1. NiCo₄Si₁₀ [I4/mmm]: GFN1-xTB (tight binding) polycrystalline shear modulus in the Voigt-Reuss-Hill approximation 40.01 GPa, E_VRH 110.1 GPa, stiffness matrix element C11 218.0 GPa, stiffness matrix element C12 106.5 GPa, stiffness matrix element C13 128.9 GPa, stiffness matrix element C33 174.0 GPa
2. GeSi₃C₃Sn [P3m1], neutral H at an interstitial site, 48 atoms per supercell: GFN1-xTB (tight binding) (remark: doubtful: the cells may differ in a second way, such as a distortion that only some of them made, so their differences needn't come from the stated change) average DOS within approximately ±0.4 eV of the Fermi level 0.120 states/eV per atom
3. Sn₂Pd₃S₂ [I2₁3], Bi dopant on a Sn site, 1-in-8 replacement: HSE12s average DOS within approximately ±0.4 eV of the Fermi level 0.260 states/eV per atom
4. Fe7Ni3, (100) film, about 13 Å thick ({110} on the underlying cubic axes), with Ru for the outermost Fe: BLYP average DOS within approximately ±0.2 eV of the Fermi level 1.271 states/eV per atom, spin polarization near the Fermi level -12.28 %, largest local magnetic moment (spin contribution) 2.436 μB